| Compound | Space group | System | Method | Remark | Substitution energy [eV] |
|---|---|---|---|---|---|
| Mg13Ag2 | P-1 | Cd substituting for Ag, 1 in 6 | OFR2 | doubtful: it includes the strain energy of another functional's geometry | 0.26 |
| CuCNS | P63mc | Pd substituting for Cu, 1 in 8 | PBEsol | - | 0.95 |